| compound | case | functional | remark | result |
|---|---|---|---|---|
| Cu$_2$O(100) with 5.6 bridging OH/nm² (model of native copper oxide) | reaction O-H* + MoO2Br2 → O-MoO2Br* + HBr, 1.43 nm² periodic slab model | r²SCAN+rVV10 | - | Bader charge on the reacting O atom in the transition state -1.19 e; Bader charge on the reacting H atom in the transition state 0.53 e; Bader charge on the reacting Mo atom in the transition state 2.40 e; Bader charge on the reacting Br atom in the transition state -0.62 e |
| Cu at the symmetric Σ9 (114)[1$\bar{1}$0] tilt GB in Mo (bcc) | areal solute density 1.19 atoms/nm² | r2SCAN | this method missed its lab check | segregation energy at the most stable site, relative to the most stable site in bulk Mo (negative = bound) -1.08 eV |
| β-Si$_3$N$_4$ | carbon dopant on a nitrogen site (CN), 3-fold Si-coordinated N site, mean distance 1.73 Å, total magnetic moment 0 μB for q = +1 and 1 μB for q = 0 | r2SCAN | a lower electronic state was found; one vibration describes it poorly; such barriers missed their lab check, and real ones can be far lower | height of the crossing point above the initial-state minimum in the configuration coordinate diagram, hole capture at q = 0 0.19 eV |
| Si(110) slab with H atoms on the remaining surface sites | band of the scissor of SiH2 bonded to C and Si (one mode per cell) at the reacting site after the step SiH3CH3(g) → SiH2CH3* + H* (at two bonded surface atoms (bare Si and bare Si)), slab model with a cell area of 1.3 nm² | r²SCAN+rVV10 | not checked against measurements; this method's intensities are noisy on Si and Ge, and weak ones by twofold or more; the product may have lower forms | integrated IR absorption intensity per cell, polarised along the surface normal 0.0 km/mol |
| amorphous In-Ga-Zn oxide (In:Ga:Zn = 1:3:2) | O atom (bonded to 2 Ga and 1 Zn at 1.83 to 1.99 Å) (the higher in coupling of 2 such), defect-free, quenched sample 4 | LAK on r²SCAN geometries | such values missed their lab check; a learned potential made the glass | ¹⁷O quadrupolar coupling constant C_Q 4.82 MHz |
| rock salt Al0.83Sc0.17N with In on 2.08% of the cation sites | stress-free, one quasi-random Al39Sc8InN48 cell | HSE06 on r²SCAN+rVV10 geometries | not checked against measurements | valence band offset relative to the wurtzite phase (anion-aligned) 1.06 eV; conduction band minimum relative to that of the wurtzite phase, anion-aligned -0.53 eV |
| loss of one F atom from adsorbed PF$_2$ to the Rh(111) surface, leaving PF* and F* | - | harmonic transition-state theory on r²SCAN+rVV10//rev-vdW-DF2 | the same calculation in rev-vdW-DF2 missed its lab check on barriers; the slab's lower magnetic state isn't used | log₁₀ of the forward rate constant k$_f$ (s⁻¹) at 200 °C 4.0; log₁₀ of the forward rate constant k$_f$ (s⁻¹) at 300 °C 5.6; log₁₀ of the forward rate constant k$_f$ (s⁻¹) at 400 °C 6.7; log10 of the site-normalized backward rate constant in s⁻¹ at unit coverages, 300 °C 7.3 |
| isolated slab with 4 metal-atom layers built from bulk ferroelectric Pca21 HfO$_2$ in the (101) orientation | c-axis polarization, 1×2 surface periodicity, positive face gaining and negative face losing 1 O²⁻ per 73 Å² | one-shot HSE06 on r²SCAN+rVV10 orbitals and geometries | not checked against measurements; it may have no barrier to the lower form; only metastable | surface formation energy (mean of both faces) 1.73 J/m2; energy with respect to the bulk monoclinic (P21/c) phase 1051.4 meV per cation; energy change ΔE on adding charges to the faces of the bare film, per pair (negative if exothermic) -0.615 eV; IE shift vs. bare film (from bulk E$_v$, avg. of both faces) 0.54 eV |